Computed values

SiO2 on (001) silicon, Si dangling bond (backed by three Si, a model of the Pb1 centre) near the interface, 0.6 Å into the Si from interface 2, total charge 0, reaction: Si• + H2 → Si-H + H by r2SCAN (remark: one path at one site in one model; the same calculation in HSE06 missed its lab check) -> formation energy of the initial state from the neutral dangling bond and gas-phase H2 0.09 eV, transition-state energy, E_TS, with the bare neutral dangling bond and H2 in the gas phase as the energy zero 1.12 eV, reaction energy at infinite separation of reactants and products 1.17 eV
wet-etch step in which aqueous F⁻ breaks the Y-O bond of the Y2O3 cluster model Y(OH)2(H2O)-OY(OH)2(H2O), extra explicit waters: 3, etchant: 1 M, path: new group binds to the metal first by ωB97M-V/C-PCM//B3LYP-D4 (remark: this method missed its lab check; the metal has fewer neighbors than in many solids, so may react far more easily than its film; the metal may hold too few waters; ωB97M-V's barriers on metals are below measured ones; forms with a further bridge, which can be much lower, were left out) -> Gibbs free energy barrier at 25 °C (largest rise from the reactants or any preceding minimum) 101.6 kJ mol⁻¹, log10 of the Eyring rate constant per bond (s⁻¹) at 25 °C and 1 M etchant -5.0
α-quartz O2Si, hydrogen–hydrogen defect pair (H(i)–H(i)), charge -1, spin 1/2, about C2 symmetry, nucleus: O with 2 Si at 1.60 to 1.61 Å, 2.4 Å from the atom with the most spin, mean of 2 alike by HSE06 (remark: this charge is never the stable one) -> p contribution to the site's PAW-sphere spin magnetisation 0.005 electrons
amorphous Ga-Zn-O with Ga:Zn = 2:1, Ga atom (bonded to 4 O; to 5 O without the defect; 3.13 Å from the defect) at an O vacancy (charge +2; the missing O was bonded to 2 Ga and 1 Zn; nearest metals Zn at 2.6 Å, Ga at 2.9 Å, Ga at 3.0 Å, Ga at 3.1 Å and Ga at 3.2 Å) by r2SCAN (remark: such values missed their lab check; a learned potential made the glass) -> quadrupole interaction constant C_Q of the ⁷¹Ga nucleus -21.3 MHz, quadrupolar asymmetry parameter η_Q 0.35
rhombohedral GaInO4Zn (#160), titanium incorporated on the indium sublattice by HSE06 + a hydrogenic model with r2SCAN's band mass (remark: less sure for a partly filled d or f shell; the host's gap may be too narrow; this method missed its lab check) -> (+/0) level relative to the valence band maximum 3.01 eV, (+/0) level's depth below the conduction band minimum 0.03 eV
gaseous ScH(vinyl), name: hydrido(vinyl)scandium by ωB97M-V//ωB97X-D3(BJ) (remark: not checked against measurements) -> adiabatic ionization energy 6.06 eV
wurtzite CoO(0001) with 5.7 bridging OH per nm² (a model of cobalt's native oxide), reaction AcOH → OAc* + H* (by O-H scission; AcOH = acetic acid), 1.40 nm² cell by r2SCAN+rVV10 (remark: not checked against measurements) -> reaction energy to the adsorbed products relative to the separated reactants (annealed surface) -1.83 eV
a 6-atom Rh cluster on TiN(111), with a full layer of O in the places of the next N, unreacted with the surface by r2SCAN+rVV10 (remark: this method missed its lab check; rests on an intact structure that is metastable against reacting with the surface; its magnetic state differs between methods; an idealized termination) -> energy of the heaped or upright form less the flat-lying form -1.78 eV
Si(100)-(2×1), with one H on each dimer atom, etch step (*Ge)(*Si)(*SiH)SiH + HCl(g) → (*Si)(*SiH)SiHCl + *GeH (HCl breaking the Si-Ge back bond; Ge in place of one of the site's Si neighbours), 1.18 nm² cell by ωB97M-V//r2SCAN+rVV10 (remark: not checked against measurements) -> adsorption energy E_ads prior to reaction, with negative values for exothermic adsorption -0.19 eV, energy change from the separated reactants to the product -0.11 eV
gas-phase reaction Mo(Me-amd)3 + H2 → MoH(Me-amd)2 + HMe-amd, Me-amd: N,N'-dimethylacetamidinato by PBE0-D3(BJ) (remark: not checked against measurements; oxidative addition wasn't searched) -> ΔH‡ (298 K), one step, relative to separated reactants 141.4 kJ mol⁻¹, entropy change from separated reactants to the transition state of one step (298 K, 1 bar) -139 J/(mol K)
clean (0001) surface of ruthenium, Cl atom (bonded to 3 Ru of the surface) of reacted AlMeCl2 (split into CH3AlCl (on Ru) and Cl (on Ru)), surface coverage 0.99 nm⁻² by PBEsol ΔSCF on r2SCAN+rVV10 geometries (remark: its lab check passed, but had no case like this; other products may be lower) -> Cl 2p3/2 binding energy (referenced to the Fermi level, calibrated to one measured line) 198.95 eV
monoclinic HfO2 (#14), silver interstitial defect, global-minimum configuration found for each charge state by HSE06 (remark: not checked against measurements) -> ΔV_rel (q = +3, E_F = E_V) 12.7 Å3, V_rel (q = +3, E_F = CBM) 12.9 Å3, formation energy shift per percent of tensile biaxial (001) strain, q = +3, at E_F = E_V -205 meV/%, slope of defect formation energy vs. tensile strain, uniaxial stress along [100], charge +3, Fermi level at the valence band edge -46 meV/%
gaseous RuF3, name: ruthenium trifluoride by B2GP-PLYP-D3(BJ)//ωB97X-D3(BJ) (remark: not checked against measurements) -> vertical IE 10.84 eV, adiabatic electron affinity 3.02 eV, E(neutral) − E(anion) at the anion's equilibrium geometry 3.92 eV
amorphous HfO2 between Ti3AlC(001) electrodes, Al atom (bonded to 12 Ti at 2.84 to 3.14 Å; 4.1 Å into the electrode from the electrode's outer plane) in a stack by r2SCAN ΔSCF (remark: atoms' shifts narrowly missed their lab check; one small model of the interface; the stack's own moments are left out; the frozen core made Al's shifts 12% off in test molecules) -> ΔBE (Al 2p, vs. electrode-interior mean) 0.00 eV
bare W(110), reaction [C2H5O]* + Ru(tmm)(CO)3 → [C2H5O]Ru(tmm)(CO)2* + CO (Ru(tmm)(CO)3 = tricarbonyl(trimethylenemethane)ruthenium) at a full inhibitor layer of ethanol (bound by EtOH → C2H5O* + ½ H2; 6.7 per nm²), less one molecule per cell,, 1.48 nm² cell by rev-vdW-DF2//r2SCAN+rVV10 (remark: not checked against measurements; from a constrained structure, not a true saddle; the reference layer relaxed to a lower form) -> E_TS relative to the separated reactants 4.17 eV, surface reaction barrier starting from the adsorbed state 4.41 eV
perovskite SrTiO3:Ta,N (1 Ta_Ti + 1 N_O per 4 f.u.), most stable configuration found, fully relaxed, P4 symmetry, pseudocubic a ≤ b ≤ c by LDA (remark: not checked against measurements; omits the quantum motion that keeps real SrTiO3 non-polar; includes local shifts around the defects) -> mean polar displacement Δ_Ti along a 0.000 Å, average polar displacement of Ti along b 0.000 Å, mean Ti polar displacement along the c axis 0.077 Å